Calculated properties

[MACE-MPA-0 (machine-learned potential)] monoclinic PdNi3SiGe3 (Pm, No. 6): E_f = -0.37 eV per atom
[PBE+D3(BJ)] 2H-WSe2 (P63/mmc), +3% biaxial strain in the (0001) plane: computed lowest direct band-gap energy E_dir = 1.225 eV; vs measured: unstrained WSe2 (2H, P63/mmc): smallest direct gap 1.78 eV (single crystal, 117 K, A exciton series limit, n = 2 to 5, thickness above 200 nm, exciton absorption series)
[PBE0] tetragonal ordered AlAs0.5P0.5 (P-4m2, No. 115), lattice fixed to that of Ga2AsP: computed VBM–CBM gap = 2.63 eV
[DFT (PBEsol)] cubic VGe3 (vanadium germanide) (Pm-3n, No. 223), -1.5% strain applied along the [111] axis: lattice parameter along the a axis = 5.016 Å, theoretical density = 7.078 g/cm³, average nearest-neighbor distance = 2.576 Å, shortest Ge–neighbor distance in the first coordination shell = 2.508 Å, longest Ge bond length in the first coordination shell = 3.084 Å, strain averaged over the two transverse directions = 0.770 %
[DFT (PBEsol)] hexagonal CdTe (P6_3mc, No. 186): lattice parameter along the a axis = 4.569 Å, unit-cell parameter c = 7.494 Å, theoretical density = 5.884 g/cm³, average nearest-neighbor distance = 2.801 Å, shortest Cd–neighbor distance in the first coordination shell = 2.801 Å, longest Cd bond length in the first coordination shell = 2.805 Å; vs measured: a = 4.58, c = 7.5 Å (wurtzite), density 5.9 g/cm³ (wurtzite, 300 K)
[rSCAN] CrVO4-type PVO4 (Cmcm), no spin: computed VBM–CBM gap = 0.00 eV
[DFT (PBEsol)] monoclinic YTaO4 (yttrium tantalum oxide) (C2/c, No. 15): theoretical density = 4.250 g/cm³, average nearest-neighbor distance = 1.915 Å, lattice parameter along the a axis = 13.21 Å, unit cell dimension b = 8.077 Å, unit-cell parameter c = 11.58 Å, cell angle beta (conventional cell) = 122.4 °; vs measured: YTaO4 (phase not stated): density 7.5 g/cm³ (Nb-activated phosphor)
[DFT (PBE)] monoclinic ordered Sn1.5Ge1.5N4 (C2, No. 5), +1% strain along [100], no Poisson relaxation: effective mass of electrons = 0.10 mₑ
[PBE+D3(BJ)] trigonal ordered MoSe0.5Te1.5 (P3m1, No. 156), +2% strain applied along the [11-20] axis: mean atomic volume = 23.3 Å³/atom
[DFT (PBE)] tetragonal ordered PbZr0.5Ti0.5O3 (I4mm, No. 107): relative total energy (P4/mmm phase taken as zero) = -40.50 meV atom⁻¹
[DFT (PBEsol)] tetragonal Zr2Cd intermetallic (I4/mmm, No. 139): mean atomic volume = 21.4 Å³/atom
[DFT (PBE)] cubic In4AsN3 (P-43m, No. 215): mean atomic volume = 18.9 Å³/atom
[GFN1-xTB (tight binding)] hexagonal ordered W0.5Mo0.5S2 (P-6m2, No. 187), ε_biax = -3% in the (0001) plane (remark: doubtful: it relaxed to a cell whose proportions differ from the given one's by over 8%): hole effective mass (harmonic mean over directions) = 0.968 mₑ, E_strain = 22.06 meV atom⁻¹, average in-plane stress (tensile positive) = -7.168 GPa
[DFT (PBE)] orthorhombic LaGaO3 (lanthanum gallium oxide) (Imma, No. 74): effective mass of electrons = 0.41 mₑ
[DFT (PBE)] tetragonal LaLuAl2O6 (lanthanum lutetium aluminum oxide) (I-42m, No. 121), at 3 GPa: volume change = -1.511 %
[SCAN] trigonal S (P3_121, No. 152): effective mass of electrons = 1.33 mₑ